Computed values

Within PBEsol, Sr2CaV2O8 (Cm) is found to have a volume of 13.5 Å³ per atom.
Within HSE06, Mg2CdZn2O5 (Imm2) is found to have a lattice constant a of 3.297 Å, a lattice constant b of 3.301 Å and a lattice constant c of 23.27 Å.
A neutral S-on-Se antisite (site 3 of 3) in Hf2Zr2S5Se3 (Pm) (24-atom cell, from the pure elements) was studied in revTPSS (remark: doubtful: it includes the strain energy of another functional's geometry), where its formation energy equals -0.33 eV.
Within HSE06, GdTi15C16 (Im-3m) is found to have a density of states within about 0.4 eV of the Fermi level of 0.119 states/eV per atom, a spin polarisation near the Fermi level of 1.60 % and a largest spin moment on one atom of 6.881 μB.